First-principles data

Calculations on Si3GeSn2 (space group P3m1) with r²SCAN yield an electronic density of states near the Fermi level (within about 0.2 eV) of 0.198 states/eV per atom.
Calculations on a thin (0001)-oriented layer of Ru (thickness t ≈ 9 Å) with PBE yield an electronic density of states near the Fermi level (within about 0.2 eV) of 1.278 states/eV per atom.
Calculations on the (001) surface plane of NbV2Si6 (space group C222) (t_film = 12.8 Å) with PBEsol yield an electronic density of states near the Fermi level (within about 0.2 eV) of 0.654 states/eV per atom.
With PBE, we obtain for the (010) surface plane of TiNb2CN2 (space group Imm2) (t_film = 4.3 Å) an electronic density of states near the Fermi level (within about 0.2 eV) of 0.550 states/eV per atom.
Calculations on the (010) surface of marcasite FeTe2 (space group Pnnm) (12.3 Å film) with PBEsol (remark: doubtful) yield an electronic density of states near the Fermi level (within about 0.2 eV) of 0.749 states/eV per atom.
Calculations on the (0001) surface plane of alpha-Ti2O3 (t_film = 9.3 Å) with PBE yield an electronic density of states near the Fermi level (within about 0.2 eV) of 1.016 states/eV per atom.
Calculations on Mg2PtAg (space group P4/mmm) with PW91 yield an electronic density of states near the Fermi level (within about 0.2 eV) of 0.358 states/eV per atom and a mean carrier speed at the Fermi energy of 7.788 10⁵ m/s.
Calculations on a thin (010)-oriented layer of MgAl5 (approx. thickness: 7 Å, orientation: {110} (parent cubic basis), substitution: Si for outermost Al) with LDA yield an electronic density of states near the Fermi level (within about 0.2 eV) of 0.348 states/eV per atom.
With PBEsol, we obtain for the (10-11) surface of Ag (space group R-3m) (4.9 Å film) an electronic density of states near the Fermi level (within about 0.2 eV) of 0.305 states/eV per atom.
With LDA, we obtain for an isolated sheet of CdI2-type VTe2 (N = 2 layers) an electronic density of states near the Fermi level (within about 0.2 eV) of 0.826 states/eV per atom and a largest single-site spin moment (m_max) of 0.000 Bohr magnetons.
Calculations on AuCu3Sn4 (space group C2/m) with PBE yield an electronic density of states near the Fermi level (within about 0.2 eV) of 0.336 states/eV per atom, a G_Hill of 30.19 GPa and a Young's modulus E in the Hill approximation of 80.07 GPa.
With PBE+D3(BJ), we obtain for the (11-20) surface plane of Ga2CO (space group P3m1) (t_film = 6.7 Å) (remark: doubtful) an electronic density of states near the Fermi level (within about 0.2 eV) of 0.082 states/eV per atom.
With PBEsol+D3, we obtain for Al2Cu (space group C2/m) an electronic density of states near the Fermi level (within about 0.2 eV) of 0.298 states/eV per atom.
Calculations on a thin (110)-oriented layer of CoCuAl2 (around 10 angstroms thick, outermost aluminum swapped out for tin) with PBE yield an electronic density of states near the Fermi level (within about 0.2 eV) of 0.543 states/eV per atom.
Calculations on a thin (010)-oriented layer of TiMo (approx. thickness: 9 Å, orientation: {110} (parent cubic basis), substitution: Ta for outermost Ti) with r²SCAN yield an electronic density of states near the Fermi level (within about 0.2 eV) of 0.935 states/eV per atom.
Calculations on the (10-10) surface plane of TaMo3N4 (space group P-3m1) (t_film = 7.4 Å) with r²SCAN yield an electronic density of states near the Fermi level (within about 0.2 eV) of 0.536 states/eV per atom.
With PBE, we obtain for the (100) surface plane of LiSc2Ga2 (space group P4/mbm) (t_film = 10.3 Å) an electronic density of states near the Fermi level (within about 0.2 eV) of 0.999 states/eV per atom.
Calculations on MnFe3 (space group Cmmm) with PBEsol yield an electronic density of states near the Fermi level (within about 0.2 eV) of 1.041 states/eV per atom, a mean carrier speed at the Fermi energy of 3.049 10⁵ m/s, a spin polarisation near the Fermi level of 42.11 % and a largest single-site spin moment (m_max) of 2.214 Bohr magnetons.
Calculations on the (110) surface plane of In6Sn (space group C2/m) (t_film = 9.7 Å) with r²SCAN yield an electronic density of states near the Fermi level (within about 0.2 eV) of 0.389 states/eV per atom.
Calculations on the (11-20) surface plane of TiNbCN (space group R3m) (t_film = 6.1 Å) with r²SCAN yield an electronic density of states near the Fermi level (within about 0.2 eV) of 0.436 states/eV per atom.
Calculations on the (11-20) surface of AgCuAl3 (space group P3m1) (8.5 Å film) with PBE (remark: doubtful) yield an electronic density of states near the Fermi level (within about 0.2 eV) of 0.282 states/eV per atom.
Calculations on CuGa2SiN4 (space group P-6m2) with PBEsol yield an electronic density of states near the Fermi level (within about 0.2 eV) of 0.172 states/eV per atom.
Calculations on the (11-20) surface plane of NbMoN2 (space group P-6m2) (t_film = 5.8 Å) with r²SCAN yield an electronic density of states near the Fermi level (within about 0.2 eV) of 0.515 states/eV per atom.
With PBEsol, we obtain for the (11-20) surface plane of HgGeSb2 (space group R3m) (t_film = 6.7 Å) an electronic density of states near the Fermi level (within about 0.2 eV) of 0.399 states/eV per atom.
With r²SCAN, we obtain for the (110) surface plane of Hf3C2N (space group I4/mmm) (t_film = 9.1 Å) an electronic density of states near the Fermi level (within about 0.2 eV) of 0.178 states/eV per atom.
Calculations on the (110) surface plane of Fe2CoPd (space group P4/mmm) (t_film = 3.9 Å) with LDA yield an electronic density of states near the Fermi level (within about 0.2 eV) of 0.889 states/eV per atom, a spin polarisation near the Fermi level of -62.30 % and a largest single-site spin moment (m_max) of 2.975 Bohr magnetons.
Calculations on the (110) surface plane of WGeSi (space group P4/mmm) (t_film = 4.6 Å) with PBE (remark: doubtful) yield an electronic density of states near the Fermi level (within about 0.2 eV) of 0.641 states/eV per atom.
Calculations on the (110) surface of YVRu2 (space group P4/mmm) (8.7 Å film) with PBE yield an electronic density of states near the Fermi level (within about 0.2 eV) of 0.924 states/eV per atom.
Calculations on the (11-20) surface plane of Ti2OS2 (space group P-6m2) (t_film = 10.0 Å) with PBE yield an electronic density of states near the Fermi level (within about 0.2 eV) of 0.310 states/eV per atom.
With PBEsol, we obtain for the (001) surface plane of rock salt ZrN (space group Fm-3m) (t_film = 6.9 Å) an electronic density of states near the Fermi level (within about 0.2 eV) of 0.314 states/eV per atom.
Calculations on the (001) surface plane of MoPt2-type VPt2 (t_film = 8.4 Å) with PBE yield an electronic density of states near the Fermi level (within about 0.2 eV) of 1.297 states/eV per atom.
With r²SCAN, we obtain for InBNSb (space group R3m) an electronic density of states near the Fermi level (within about 0.2 eV) of 0.116 states/eV per atom.